* PdMnO2 (space group P4/mmm, #123): WC total magnetic moment per atom 0.00 μB per atom